According to r2SCAN, Sr3SmRhO6 (space group R-3c) has a m*$_{DOS}$ (electrons) of 12 m0, a CB effective density of states at 300 K of 1e+21 per cm³, a gap to the next-higher conduction band of 0.00 eV, a m$_{h}$* of 4.3 m0, a density of states effective mass of holes of 8.0 m0 and an effective density of states in the valence band at 300 K of 5.7e+20 per cm³.
According to r2SCAN, Li$_{8}$GeO$_{6}$ (space group P6$_{3}$cm, No. 185) has a m*$_{DOS}$ (electrons) of 0.63 m0, a CB effective density of states at 300 K of 1.2e+19 per cm³, a gap to the next-higher conduction band of 0.85 eV, a m$_{h}$* of 6.7 m0, a density of states effective mass of holes of 11 m0 and an effective density of states in the valence band at 300 K of 8.7e+20 per cm³.
At the r2SCAN+rVV10 level, Cs$_{2}$NaNpCl$_{6}$ (space group I4/m, No. 87) shows a m*$_{DOS}$ (electrons) of 16 m0, a CB effective density of states at 300 K of 1.7e+21 per cm³, a CB1–CB2 separation within the CBM spin channel of 0.09 eV, a ΔE from CBM to opposite-spin CBM of 0.76 eV, a m$_{h}$* of 31 m0 and a density of states effective mass of holes of 12 m0.
At the r2SCAN+U level, FeZr(PO$_{4}$)$_{3}$ (space group Pna2$_{1}$, No. 33) shows a m*$_{DOS}$ (electrons) of 12 m0, a CB effective density of states at 300 K of 1e+21 per cm³, a CB1–CB2 separation within the CBM spin channel of 0.00 eV, a m$_{h}$* of 36 m0, a density of states effective mass of holes of 9.3 m0 and an effective density of states in the valence band at 300 K of 7.1e+20 per cm³.
According to r2SCAN+rVV10, monoclinic K₂CeI₂Cl₄ (space group C2/m) has a m*$_{DOS}$ (electrons) of 39 m0, a CB effective density of states at 300 K of 6.1e+21 per cm³, a gap to the next-higher conduction band of 0.17 eV, a m$_{h}$* of 7.7 m0, a density of states effective mass of holes of 11 m0 and an effective density of states in the valence band at 300 K of 9e+20 per cm³.
At the r2SCAN level, CsRb$_{2}$Ga$_{3}$F$_{12}$ (space group R$\bar{3}$m, No. 166) shows a m*$_{DOS}$ (electrons) of 0.55 m0, a CB effective density of states at 300 K of 1e+19 per cm³, a gap to the next-higher conduction band of 3.00 eV, a m$_{h}$* of 12 m0, a density of states effective mass of holes of 21 m0 and an effective density of states in the valence band at 300 K of 2.3e+21 per cm³.
At the r2SCAN level, Cs2YbFe(CN)6 (space group Fm-3m) shows a m*$_{DOS}$ (electrons) of 4.7 m0, a CB effective density of states at 300 K of 2.5e+20 per cm³, a gap to the next-higher conduction band of 0.00 eV and a VB1–VB2 splitting of 0.00 eV.
At the r2SCAN+rVV10 level, CsScTeSe (space group R3m, No. 160) shows a m*$_{DOS}$ (electrons) of 1.7 m0, a CB effective density of states at 300 K of 5.8e+19 per cm³, a gap to the next-higher conduction band of 1.24 eV, a m$_{h}$* of 0.59 m0, a density of states effective mass of holes of 2.5 m0 and an effective density of states in the valence band at 300 K of 9.7e+19 per cm³.